r2SCAN+rVV10 predicts that a surface O atom (bonded to Al, and to Si of the adsorbate; level with the adsorbate-free surface's top heavy atom) beside reacted SiCl4 (split into Cl3Si (on O) and Cl (with no bond to the surface)) on (OH + H)/AlN(10-10) (one Al-OH bond per top Al, one N-H bond per top N) (coverage 1.08 per nm²) (remark: the surface is metastable, as it has a lower form; other products may be lower) has a bond length O-Al of 1.72 Å and a bond length O-Si (to the adsorbate) of 1.59 Å. B3LYP-D4/C-PCM predicts that the second transition state in the aqueous oxidation of the Si-Si bond of Si(OH)-Si under the dimer of a nine-atom cage cut from Si(100) and capped with H (a cluster model of silicon) by peracetic acid (3 further explicit waters, etchant at 1 mol/L, multistep oxidation; at this point: Si-O forms, Si-Si breaks and O-O breaks) has a Si-Si distance (bond to the leaving group) of 2.429 Å and a magnitude of the imaginary frequency of 216 cm-1. r2SCAN with HSE06 band edges predicts that an As dopant on an O site in tetragonal PbTiO<sub>3</sub> (on the 1b site with 1 Ti neighbours at a mean 1.76 Å, in the growth that favours it most, with chemical potentials relative to the elements of -0.01 eV for As and -2.51 eV for O) (remark: an unsure finite-size correction; not checked against measurements) has a formation energy with Fermi level at valence band top (charge +5) of -2.83 eV. r2SCAN+rVV10 gives the reaction O-H* + Hf(NMe2)4 → O-Hf(NMe2)3* + HNMe2 (first ligand exchange) on Si0.5Ge0.5(100), with OH on each dimer's Si and H on its Ge, on alternate sides of the row (1.22 nm² cell) (remark: one random arrangement of the alloy) a zero-point correction to the reaction energy (from the separated reactants to the separated products) of 0.04 eV. DD-PBE0 on HSE06 geometries gives the C-C pair (C<sub>Si</sub>–C<sub>N</sub>) in beta-Si<sub>3</sub>N<sub>4</sub> (charge +2, spin 1/2, on the N site with 3 Si at a mean 1.73 Å, about Cs symmetry) a net spin on all the C atoms of 0.76 electrons, a net spin on all the N atoms of 0.18 electrons and a net spin on all the Si atoms of 0.05 electrons. LDA + Kubo-Greenwood on PBEsol geometries predicts that Al randomly substituted for Ti in N1 Ti1 (Fm-3m, no. 225) (12.0 per 100 lattice sites, or 24% of the Ti sites, atoms at rest, averaged over directions) (remark: not checked against measurements) has a residual resistivity of 65.1 μΩ cm and a residual resistivity per defect concentration of 5.4 μΩ cm per % of sites. PBEsol + a Boltzmann size-effect model gives Re2C (P63/mmc) (averaged over orientations, single crystal with fully diffuse surfaces) (remark: not checked against measurements; its bulk resistivity comes from a calculation that missed its lab check) a square-wire resistivity at 295 K (5 nm wide) of 34.0 μΩ cm, a square-wire resistivity at 295 K (10 nm wide) of 21.0 μΩ cm, a square-wire resistivity at 295 K (20 nm wide) of 14.4 μΩ cm and a square-wire resistivity at 295 K (50 nm wide) of 10.5 μΩ cm. RPBE + transition-state theory with r2SCAN vibrations gives interstitial Si in Rh1 Si1 (P2<sub>1</sub>3, no. 198) (remark: the same calculation in r2SCAN missed its lab check on diffusion in compounds; its lowest form is Si on Rh's site plus Rh interstitial) a log10 of the defect's own diffusion coefficient in cm²/s at 300 °C of -6.3. PBEsol ΔSCF on r2SCAN+rVV10 geometries gives a C atom (in C3H9Si; bonded to 3 H and Si; one of 3 alike) of the adsorbed product of the step O-H* + SiMe3Cl → O-SiMe3* + HCl on α-Al<sub>2</sub>O<sub>3</sub> (0001) (hydroxylated, bridging OH: 15.3 nm⁻²) (coverage 0.73 per nm²) (remark: its lab check passed, but had no case like this; the product may have lower forms) a core-level C 1s binding energy (from the vacuum level of the adsorbate-free surface, calibrated to one measured line) of 288.40 eV. r2SCAN+rVV10 predicts that a free-standing (112) film of 8 cation layers cut from tetragonal (P42/nmc) HfO2 (indexed on a 3.6 × 3.6 × 5.2 Å cell, with 1 HCl taken up on each face per 36 Å² cell) (remark: not checked against measurements; it may have no barrier to the lower form; only metastable) has a surface energy (mean of both faces, relative to the crystal and free HCl at 0 K) of 0.80 J/m2, an energy relative to the bulk monoclinic (P21/c) phase and free HCl at 0 K of 355.1 meV per cation, an energy change from the bare film (per HCl taken up, negative if favorable) of -2.919 eV and an energy above the lowest structure found for this film of 83 meV per cation. HSE06 on r2SCAN geometries gives an O atom (bonded to 1 In, 1 Ga and 1 Zn; 3.01 Å from the defect) at an O vacancy holding two H (charge 0; as two H on metals; the missing O was bonded to 1 In and 2 Ga; nearest metals Ga at 1.6 Å, In at 2.2 Å, Ga at 2.5 Å, Zn at 2.9 Å and Ga at 3.6 Å) in low-density amorphous InGaZnO<sub>4</sub> (5.53 g/cm³) (remark: such values missed their lab check; a learned potential made the glass) a quadrupole coupling C_Q of ¹⁷O of 5.15 MHz. r2SCAN + transition-state theory gives interstitial H in non-crystalline In-Ga oxide of metal ratio In:Ga = 1:5 (180-atom sample no. 3) (remark: a learned potential made the glass; the activation energy is too high, to judge by measurements) a log10 of the defect's diffusivity in cm²/s (charge +1, at 100 °C) of -21.7, a log10 of the defect's diffusivity in cm²/s (charge +1, at 200 °C) of -17.2, a log10 of the defect's diffusivity in cm²/s (charge +1, at 300 °C) of -14.3 and a log10 of the defect's diffusivity in cm²/s (charge +1, at 400 °C) of -12.3. transition-state theory on rev-vdW-DF2//r2SCAN+rVV10 (no better than guessing on published processes) predicts that the initial uptake of tricarbonyl(1,3-cyclohexadiene)ruthenium after the inhibitor aniline (100 Pa; a full layer wherever it stays) on bare Ru(0001) versus methylated amorphous SiO<sub>2</sub> (a model of SiOCH), with 2.8 Si-CH<sub>3</sub> and 1.4 OH per nm² (precursor at 10 Pa) (remark: this method missed its lab check on sticking probabilities; first steps on ideal surfaces, not a film's selectivity; one patch of a glass that a learned potential made; the limits are for a further step that takes 1 s or no time; the slab may have a lower form; this approach missed its lab check on selectivity; uptake on Ru(0001) is rough; uptake on SiOCH is rough) has a lower limit of log10 of the uptake rate on Ru(0001) over that on SiOCH (150 °C) of 15.1, a lower limit of log10 of the uptake rate on Ru(0001) over that on SiOCH (250 °C) of 13.5, a lower limit of log10 of the uptake rate on Ru(0001) over that on SiOCH (350 °C) of 12.4, a upper limit of log10 of the uptake rate on Ru(0001) over that on SiOCH (150 °C) of 17.6, a upper limit of log10 of the uptake rate on Ru(0001) over that on SiOCH (250 °C) of 15.3 and a upper limit of log10 of the uptake rate on Ru(0001) over that on SiOCH (350 °C) of 13.7. DFT-r2SCAN gives an In atom (neighbours O at 1.99, 2.10, 2.13, 2.14 and 2.16 Å; nearest metal Zn at 3.03 Å; 4.24 Å from the defect) at interstitial H (charge 0; as H on metal; nearest metals Zn at 1.7 Å, In at 2.2 Å, Zn at 2.4 Å, Zn at 2.6 Å and Zn at 3.2 Å) in amorphous In-Ga-Zn-O (In:Ga:Zn = 1:1:2) (remark: a learned potential made the glass; the structure isn't a minimum in HSE06; this form is never the stable one in HSE06) a net s spin on the atom (in its PAW sphere) of -0.001 electrons, a net p spin on the atom (in its PAW sphere) of 0.000 electrons and a net d spin on the atom (in its PAW sphere) of 0.001 electrons. r2SCAN + T-matrix and Boltzmann transport predicts that V_C in 3C-SiC (F-43m, no. 216) (charge +2, no free-carrier scattering) (remark: this method missed its lab check on dopants that give free carriers; the defect's scattering is probably a little low; may not be converged in the phonon mesh; a lower structure may have been missed; this charge state may not be the stable one) has a threshold defect concentration (lowering the lattice thermal conductivity at 300 K by 10%) of 3.9e+18 cm⁻³ and a threshold defect concentration (lowering the lattice thermal conductivity at 300 K by 50%) of 7.6e+19 cm⁻³. transition-state theory on ωB97M-V//r2SCAN+rVV10 predicts that the reaction [C5H9O2]* + MoO2Cl2 → Cl* + [C5H9O2]MoO2Cl at a full inhibitor layer of pivalic acid (bound by tBuCOOH + OH* → C5H9O2* + H2O; 2.8 per nm²) on amorphous SiO2 with 4.1 OH per nm² (1.45 nm² cell, gas at 10 Pa) (remark: not checked against measurements; one patch of a glass that a learned potential made; the slab has a lower form; with estimated vibrations) has a log10 of the net rate per site in s⁻¹, ignoring competing reactions (250 °C) of -11.2, a log10 of the net rate per site in s⁻¹, ignoring competing reactions (400 °C) of -8.8 and a log10 of the net rate per site in s⁻¹, ignoring competing reactions (550 °C) of -7.3. r2SCAN+rVV10 predicts that oxygen-deficient Al-doped rutile TiO<sub>2</sub> (2 Ti-site Al and 1 O vacancy in 16 f.u.) (one quasi-random cell, stress-free, space group Cm, the ideal rutile cell's axes a ≤ b) (remark: not checked against measurements; the cell is polar, so this may be a frozen ferroelectric's response; undoped rutile TiO2 comes out much too soft; includes local shifts around the defects) has an ionic polarization from formal charges of 2.2 μC/cm². r2SCAN+rVV10 predicts that the etch step (*Ge)(*GeH)2GeH + HCl(g) → (*Ge)(*GeH)2GeCl + H2(g) (HCl replacing H) on Ge(110):H (1 H per top Ge) (1.36 nm² cell) (remark: not checked against measurements) has an adsorption energy before reaction (negative if bound) of -0.15 eV and a reaction energy (from the separated reactants to the separated products) of -0.73 eV. scalar-relativistic ωB97M-V predicts that an isolated pair of neutral P and Os atoms (lowest electronic state found, head-on collision, by centre-of-mass energy) (remark: not checked against measurements; lacks spin-orbit coupling, which matters here) has a distance of closest approach (at 1 eV) of 1.627 Å, a distance of closest approach (at 3 eV) of 1.575 Å, a distance of closest approach (at 10 eV) of 1.457 Å, a distance of closest approach (at 30 eV) of 1.282 Å, a distance of closest approach (at 100 eV) of 1.038 Å and a distance of closest approach (at 300 eV) of 0.811 Å. r2SCAN-D4//ωB97X-D3(BJ) predicts that the gas-phase dissociative electron attachment e⁻ + AlMe3(CO) → AlMe2(CO)⁻ + CH3 (remark: not checked against measurements) has a thermochemical threshold energy at 0 K of 1.97 eV. HSE06 on r2SCAN geometries predicts that an O atom (bonded to 1 In, 1 Ga and 2 Zn at 1.86 to 2.16 Å) in amorphous In-Ga-Zn-O (In:Ga:Zn = 2:2:1) (defect-free, quenched sample 8) (remark: such values missed their lab check; a learned potential made the glass) has a quadrupole coupling C_Q of ¹⁷O of 2.89 MHz. r2SCAN+rVV10 gives a C atom (bonded to H and 2 C, and to Ir of the surface) of intact adsorbed MgCp2 on Ir(111)-(2×2)-O (θ = 1/4, fcc sites) (coverage 0.98 per nm²) (remark: partly dissociated, with a bond stretched by over 18%) a bond length C-H of 1.10 Å, a shortest bond length C-C of 1.47 Å, a longest bond length C-C of 1.48 Å, a bond length C-Ir (to the surface) of 2.18 Å and a height above the adsorbate-free surface's top heavy atom of 1.1 Å. r2SCAN ΔSCF gives an O atom (bonded to 3 Hf at 2.15 to 2.20 Å and 1 Ru at 2.17 Å; 2.2 Å into the amorphous HfO2 from the electrode's outer plane) in a stack of amorphous HfO2 between Ru(0001) electrodes (remark: atoms' shifts narrowly missed their lab check; one small model of the interface; the stack has a lower, rebuilt form; the shift's zero is unsure by a few tenths of an eV) a core-level O 1s binding-energy shift (relative to the mean line 3 to 5.5 Å from the metal in the amorphous HfO2) of -0.04 eV. DFT-HSE06 gives the vacancy-O pair (V<sub>N</sub>–O<sub>N</sub>) in Ga1 N1 (in its lowest form at each charge) (remark: the pair may not be bound; not checked against measurements) a change in formation energy at a hydrostatic volume change of -1.5% (charge +2, Fermi level at the valence band top) of 4 meV, a change in formation energy at a hydrostatic volume change of +1.5% (charge +2, Fermi level at the valence band top) of -17 meV, a change in formation energy at -2% biaxial strain in the (001) plane (charge +2, Fermi level at the valence band top) of 95 meV, a change in formation energy at +2% biaxial strain in the (001) plane (charge +2, Fermi level at the valence band top) of 74 meV, a change in formation energy at -1% strain under uniaxial stress along [100] in the most favourable orientation (charge +2, Fermi level at the valence band top) of 79 meV and a change in formation energy at +1% strain under uniaxial stress along [100] in the most favourable orientation (charge +2, Fermi level at the valence band top) of 34 meV. RPBE//r2SCAN+rVV10 predicts that the reaction HBr(g) → Br(surface) + 1/2 H2(g) on clean Cu(110) surface after uptake of 8.4 Br atoms/nm² (0.72 nm² cell) (remark: r2SCAN+rVV10 missed its lab check) has a mean reaction energy (from zero up to this coverage) of -0.71 eV. r2SCAN + SOC + Boltzmann transport with a constant relaxation time gives Hg2 Sn2 Sr1 (C2/m, no. 12) (r2SCAN structure, axes b < c < a) (remark: the same calculation in r2SCAN missed its lab check on Hall coefficients for a constant mean free path; a component's sign depends on the scattering that is assumed) an ordinary weak-field Hall coefficient at 295 K (negative if electron-like) (averaged over directions) of -9.16 ×10⁻¹⁰ m³/C. PBE0-D3(BJ)/SMD//B3LYP-D4 gives the SiHF<sub>2</sub>-H + CH3CO3H reaction (Si–H oxidation, aqueous) (3 further explicit waters, etchant at 1 mol/L, multistep oxidation) (remark: this method missed its lab check; the change with temperature is unreliable) a log10 of the Eyring rate per bond in s⁻¹ (80 °C, 1 mol/L of etchant) of 2.7. DFT-HSE06 predicts that a Cu dopant on an Y site in Al3 N4 Y1 (Cm, no. 8) (an ordered alloy, with the pure elements as reservoirs) (remark: a hybrid suits this metal reservoir poorly; not checked against measurements) has a formation energy with Fermi level in mid gap of 4.20 eV, a most stable charge with Fermi level in mid gap of -1 e, a formation energy with Fermi level at valence band top (charge +2) of 2.80 eV, a formation energy with Fermi level at valence band top (charge 0) of 4.68 eV, a formation energy with Fermi level at valence band top (charge -1) of 6.07 eV and a formation energy with Fermi level at valence band top (charge -2) of 8.99 eV. DFT-r2SCAN gives Ag diffusion by exchange with a vacancy in Hf1 N1 (Fm-3m, no. 225) (on N's site, paired with a vacancy of N, rich limits set by the pure elements or spontaneous vacancies, ignoring other compounds) (remark: this method missed its lab check; diffusion in real samples may be far faster) an activation energy of diffusion with equilibrium vacancies (Hf-rich) of 3.09 eV and an activation energy of diffusion with equilibrium vacancies (N-rich) of 3.97 eV. PW6B95-D3(BJ)//ωB97X-D3(BJ) predicts that the gas-phase protolysis Si(CH3)3(N(CH3)2) + HCl → SiCl(CH3)3 + HN(CH3)2 has a reaction enthalpy at 298 K of -59.0 kJ/mol. rev-vdW-DF2//r2SCAN+rVV10 gives the reaction SiH2CH3* + H* → SiH2* + CH4(g) (elimination from an adsorbed fragment; the group's CH3 leaves with the other site's H) at two neighbouring atoms of a step's edge (Si-SiH2CH3 and Si-H) on otherwise H-passivated Si(001)-2×1 surface with non-rebonded SB steps (4.73 nm² cell) (remark: not checked against measurements; the path's product lies well above the lowest) a reverse barrier (from the adsorbed products) of 0.75 eV. harmonic transition-state theory on optB88-vdW//rev-vdW-DF2 predicts that the reaction cyclo[C(CH2CH3)CHCH(O)CHCHCH]* → PhEt* + O* on Mo(111) (PhEt: ethylbenzene) (remark: the same calculation in rev-vdW-DF2 missed its lab check on barriers) has a log10 of the forward rate constant in s⁻¹ (200 °C) of 11.0, a log10 of the forward rate constant in s⁻¹ (300 °C) of 11.4, a log10 of the forward rate constant in s⁻¹ (400 °C) of 11.7 and a log10 of the backward rate constant in s⁻¹ (300 °C, per site at unit coverages) of 0.6.